DFT results

GW (G₀W₀@PBE) run on InBN2 (P-4m2), +0.5% uniaxial strain along [110] finished: calculated minimum direct energy gap = 1.417 eV
PBEsol run on TiHfCN (P4/mmm), -1% biaxial strain in the (001) plane finished: lattice constant a = 3.076 Å, cell parameter along the c axis = 4.472 Å, D_calc = 9.906 g/cm³, average distance from each atom to its closest neighbor = 2.175 Å, smallest first-neighbour distance of carbon = 2.175 Å, maximum distance from C to its first-shell neighbors = 2.236 Å
PBE+D4 run on bütschliite K2CaC2O6 finished: hole effective mass (harmonic mean over directions) = 2.289 m₀
PBE run on K2MgCrF6 (I4/mmm), at 5 GPa finished: cell volume per atom = 13.3 Å3/atom